When orthorhombic OSn [Pmn21] (+0.5% strain applied along the [001] axis) is calculated with PET-OMat-S+D3(BJ) (machine-learned potential), the lowest optical phonon frequency at Γ (imaginary shown as negative) is 97.61 cm^-1.